crystal  system  functional  remark  result
the gas-phase dissociation SiMe2(nBu) → SiMe(nBu) + CH3  -  r²SCAN-D4//ωB97X-D3(BJ)  not checked against measurements  dissociation energy at 0 K 2.81 eV
monoclinic ZrO2  point defect Co_Zr, in its lowest form at each charge  DD-r²SCAN  the supercell may bias an open shell's anisotropy; not checked against measurements  slope of defect formation energy vs. (001) biaxial tensile strain, charge state -2, Fermi level at VBM -60 meV/%; rate of change of formation energy with axial tensile strain, stress applied along [100] only, charge -2, electron chemical potential at the valence band maximum -92 meV/%
Be–O pair (neutral atoms, isolated)  lowest electronic state found, the interaction energy over the bare nuclei's repulsion  scalar-relativistic r²SCAN  not checked against measurements  ratio of the interatomic potential to the unscreened nuclear Coulomb repulsion at 0.05 Å 0.732; ratio of the interatomic potential to the unscreened nuclear Coulomb repulsion at 0.07 Å 0.659; ratio of the interatomic potential to the unscreened nuclear Coulomb repulsion at 0.1 Å 0.570; ratio of the interatomic potential to the unscreened nuclear Coulomb repulsion at 0.125 Å 0.507; ratio of the interatomic potential to the unscreened nuclear Coulomb repulsion at 0.15 Å 0.451; ratio of the interatomic potential to the unscreened nuclear Coulomb repulsion at 0.2 Å 0.355
oxygen vacancy in amorphous Ga–Zn–O (Ga:Zn = 5:1)  mean over samples  HSE06 + transition-state theory with r²SCAN prefactors  a learned potential made the glass; not checked against measurements  Arrhenius activation energy of the defect diffusivity (q = +2, 100–400 °C) 1.62 eV